Simulation summary

Within DFT (PBEsol), Sn-substituted brookite TiO2 (6 Sn replacing Ti per 8 formula units) (disorder modeled by one quasirandom supercell at zero stress) (remark: the same calculation in r2SCAN+rVV10 missed its lab check; these methods wrongly put other TiO2 phases below rutile; the brookite cell's phonons weren't tested) is found to have an energy relative to the rutile phase of 97.2 meV per formula unit. CH3CHCH(ads) → CH3CCH(ads) + H(ads) on Si-terminated NiSi2(111) was studied in harmonic transition-state theory on optB88-vdW//rev-vdW-DF2 (remark: the same calculation in rev-vdW-DF2 missed its lab check on barriers), where its log10 of the forward rate constant in s⁻¹ (200 °C) equals -1.4, its log10 of the forward rate constant in s⁻¹ (300 °C) equals 0.9, its log10 of the forward rate constant in s⁻¹ (400 °C) equals 2.5 and its log10 of the backward rate constant in s⁻¹ (300 °C, per site at unit coverages) equals 5.1. Within DFT (PBEsol), amorphous Al2Ti (melt-quenched) (remark: a learned potential made the glass) is found to have a density of 3.45 g/cm³ and a volume change from the Cmmm crystal with as many atoms (uncertain by 0.5 points or more) of 5 %. Fe on Zn's site in zinc-blende ZnSe in F-43m (with the pure elements as reservoirs) was studied in r2SCAN with HSE06 band edges (remark: not checked against measurements), where its formation energy with Fermi level in mid gap equals 1.20 eV and its most stable charge with Fermi level in mid gap equals 0.00 e. Within rev-vdW-DF2, an adlayer of CH2CHCH2 on Mo(111) (1.2 nm² cell) (remark: a forced packing, past saturation) is found to have a work function (6.7 per nm²) of 4.10 eV and a mean Bader charge per adsorbate (6.7 per nm²) of -0.59 e. The reaction Hf(NEtMe)4 → C12H31HfN4* + H* (by C-H scission; Hf(NEtMe)4 = tetrakis(ethylmethylamido)hafnium) at a full inhibitor layer of ethanol (bound by EtOH → C2H5O* + ½ H2; 5.7 per nm²) on bare (0001) face of ruthenium (lateral cell area: 1.57 nm²) was studied in rev-vdW-DF2//r2SCAN+rVV10 (remark: not checked against measurements; a product has no bond to the surface, and might desorb; the inhibitors move aside, over an unknown barrier), where its reaction energy (from the separated reactants to the adsorbed products) equals 0.90 eV. Within r2SCAN+rVV10, a free-standing (001) film of 2 cation layers cut from brookite (Pbca) TiO2 (indexed on a 9.2 × 5.4 × 5.1 Å cell, bare) (remark: not checked against measurements; these methods wrongly put other TiO2 phases below rutile) is found to have an energy of the crystal that it was cut from relative to the bulk rutile (P42/mnm) phase of -15.8 meV per cation. Within rev-vdW-DF2, the reaction SiF3* → SiF2* + F* on Ni/Si-terminated NiSi(010) (axes b < a < c) (remark: this method missed its lab check) is found to have an activation barrier from the adsorbed reactant of 0.36 eV. Mo overlayer of adatoms on Si-terminated Mo5Si3(110) (simulation cell of 1.01 nm² in the surface plane) was studied in RPBE//rev-vdW-DF2 (remark: not checked against measurements; at best metastable in rev-vdW-DF2; lies above a mixture of thinner and denser layers in rev-vdW-DF2), where its mean formation energy per adsorbate (15.9 per nm², against Mo(s)) equals 0.64 eV. Within r2SCAN meta-GGA, P on N's site at the threading mixed (a+c) dislocation in GaN in P63mc, #186 (b = 1/3⟨11-23⟩, line direction [0001], slip plane (1-100), lowest-energy core found, one defect every 10.4 Å along the line) is found to have a distance from P to its nearest atom (in the bulk, charge 0) of 2.2 Å, a Löwdin charge of P (in the bulk, charge 0) of -0.21 e and a relaxation volume (in the bulk, charge 0) of 14.3 Å³. the aqueous conversion of [Ta(C6H4O2)2(OH)(H2O)2] (pentagonal bipyramidal, singlet, ligand bound by 4 phenolic O) to [Ta(C6H4O2)2(OH)(H2O)] (octahedral, singlet, ligand bound by 4 phenolic O) (balanced by liquid water; ligand, in any protonation state: catecholate) was studied in ωB97M-V/SMD//B3LYP-D4 with 12 explicit outer waters and a learned potential's vibrations (remark: not checked against measurements; unsure by about 10 kJ/mol), where its standard Gibbs energy change at 25 °C equals 6.0 kJ/mol. the product complex of the gas-phase ligand exchange Cu(iPr-amd) + AlCl3 → CuCl + Al(iPr-amd)Cl2 (singlet; iPr-amd: N,N'-diisopropylacetamidinate) was studied in ωB97X-D3(BJ), where its entropy at 298 K and 1 bar relative to the separated reactants equals -185.7 J/(mol K), its Cu-Cl distance (additional bond between the two reactants) equals 2.21 Å, its Cu-Cl Mayer bond order (additional bond between the two reactants) equals 0.57, its C-Al distance (additional bond between the two reactants) equals 2.29 Å, its C-Al Mayer bond order (additional bond between the two reactants) equals 0.15 and its total Hirshfeld charge on the first reactant's atoms equals 0.36 e. An In atom (bonded to 5 O; 2.47 Å from the defect) at an O vacancy holding two H (charge +2; as one H on metal and a hydroxyl; the missing O was bonded to 1 In and 3 Zn; nearest metals Zn at 1.7 Å, Zn at 2.2 Å, Zn at 2.2 Å, In at 2.5 Å and Zn at 3.0 Å) in amorphous indium gallium zinc oxide with an atomic ratio of In:Ga:Zn = 2:1:3 was studied in LAK on r2SCAN geometries (remark: such values missed their lab check, which had only other elements; a learned potential made the glass), where its quadrupole coupling C_Q of ¹¹⁵In equals 385 MHz. The initial uptake of (benzene)(1,3-cyclohexadiene)ruthenium with no inhibitor on surface pair a-Si3N4 (NH2 at 4.3 nm⁻², NH at 4.3 nm⁻²) versus a-SiO2 (OH at 4.1 nm⁻²) (under 10 Pa of precursor) was studied in transition-state theory on r2SCAN+rVV10 (no better than guessing on published processes) (remark: this method missed its lab check on sticking probabilities; first steps on ideal surfaces, not a film's selectivity; one patch of a glass that a learned potential made; the limits are for a further step that takes 1 s or no time; the slab has a lower form; this approach missed its lab check on selectivity; uptake on Si3N4 may be too low; uptake on SiO2 may be too low), where its lower limit of log10 of the uptake rate on Si3N4 over that on SiO2 (150 °C) equals -18.8, its lower limit of log10 of the uptake rate on Si3N4 over that on SiO2 (250 °C) equals -17.8, its lower limit of log10 of the uptake rate on Si3N4 over that on SiO2 (350 °C) equals -17.0, its upper limit of log10 of the uptake rate on Si3N4 over that on SiO2 (150 °C) equals -11.5, its upper limit of log10 of the uptake rate on Si3N4 over that on SiO2 (250 °C) equals -6.5 and its upper limit of log10 of the uptake rate on Si3N4 over that on SiO2 (350 °C) equals -3.1. an isolated pair of neutral Li and Cd atoms (lowest electronic state found, classical scattering by the repulsive part of the potential, by centre-of-mass energy) was studied in scalar-relativistic Hartree-Fock (remark: not checked against measurements), where its momentum-transfer cross section (at 100 eV) equals 2.15 Å², its momentum-transfer cross section (at 300 eV) equals 1.10 Å², its momentum-transfer cross section (at 1000 eV) equals 0.464 Å² and its momentum-transfer cross section (at 3000 eV) equals 0.186 Å². Within DFT (PBEsol), wurtzite AlN alloyed with Mg and Ta at 25% and 12.5% of the cation sites, respectively ((0001) film, +1% biaxial strain, one Al30Mg12Ta6N48 SQS) (remark: not checked against measurements) is found to have a longitudinal sound speed along c at open circuit of 7.42 km/s. Within r2SCAN+rVV10, the clean α-Al2O3(0001) surface with an adsorbed Zn_3 cluster (lowest-energy structure found, unreacted with the surface) (remark: this method missed its lab check; the flat form isn't level) is found to have a binding energy per atom against isolated adatoms (positive if bound) of 0.37 eV, an energy per atom relative to the bulk metal of 0.94 eV and a binding energy per atom against free atoms (positive if bound) of 0.75 eV. a single Pt-for-Mo substitution 4.6 Å deep in the Mo/Si-terminated (110) slab of tetragonal MoSi2 was studied in rev-vdW-DF2, where its height of Pt above the clean surface's top atoms equals -4.53 Å, its displacement of Pt from the lattice site equals 0.03 Å, its distance from Pt to the nearest Si equals 2.66 Å, its distance from Pt to the nearest Mo equals 3.17 Å, its Bader charge of Pt equals -1.10 e and its largest displacement of a host atom equals 0.13 Å. Within HSE06 hybrid DFT, substitutional germanium on the gallium site in GaInZnO4 in R3m, #160 (ordered host, defect in charge state +1) is found to have a distance from Ge to O (the 3 nearest O) of 1.84 Å, a stretching force constant between Ge and O (the 3 nearest O) of 12.2 eV/Å², a distance from Ge to O (the 4th to 5th nearest O) of 1.89 Å and a stretching force constant between Ge and O (the 4th to 5th nearest O) of 7.6 eV/Å². Within rev-vdW-DF2//r2SCAN+rVV10, silanol-terminated alpha-quartz SiO2 (0001) surface (9.7 geminal OH/nm²) after a HCl uptake of 0.7 molecules/nm² (lateral cell area of 1.44 nm²) is found to have a shift of the vacuum level from the unmodified surface (against the potential deep in the slab) of 0.13 eV. the reaction Ir(EtCp)* → Ir(cyclo[C(CHCH3)CHCHCHCH])* + H* on Al/Ir-terminated IrAl(110) was studied in rev-vdW-DF2 (remark: this method puts whole depositions too far uphill), where its reaction energy (each species adsorbed separately) equals -0.14 eV. Within ωB97M-V//ωB97X-D3(BJ), the gas-phase dissociative ionization e⁻ + HfCp(NMe2)2 → Hf(NMe2)2⁺ + Cp + 2 e⁻ (remark: not checked against measurements) is found to have a thermochemical threshold energy at 0 K of 10.04 eV. Within B2GP-PLYP-D3(BJ)//ωB97X-D3(BJ), electron-impact cracking of MoH(CO) gas to Mo(CO)⁺ + H + 2e⁻ (remark: not checked against measurements) is found to have a thermochemical threshold energy at 0 K of 9.03 eV. The band of the torsion of OH bonded to Hf (mixed with the motion of the slab's own bonds; one mode per cell) at the reacting site before the step O-H* + Hf(OMe)4 → O-Hf(OMe)3* + MeOH on hydroxylated m-HfO2(-111) with 2.3 terminal and 2.3 bridging OH groups per nm² (lateral cell size 1.3 nm²) was studied in r2SCAN+rVV10 (remark: not checked against measurements; less sure, as it couples to atoms that were held), where its infrared intensity (per cell, field normal to the surface) equals 21 km/mol.